crystal & symmetry & functional & enthalpy of formation [eV/atom] \\
\hline
NiZn₆Al₆Ge₄P₁₂ & I4̄3m & r2SCAN & -0.3 \\
BaAlSi & P63/mmc & r2SCAN & -0.5 \\
CdCN₂ & I4̄2d & r2SCAN & 0.0 \\
NaCu₂ScSi₂Se₆ & C2 & r²SCAN+rVV10 & -0.8 \\
half-Heusler NbRuSb & F-43m & r²SCAN+rVV10 & -0.5 \\
Cd₂ZnBeS₄ & I4̄ & r²SCAN+rVV10 & -0.9 \\
Sn₃O₂Br₂ & P2₁/m & r²SCAN+rVV10 & -1.1 \\
KNaCu₂TeS & Pmmn & r²SCANh & -0.8 \\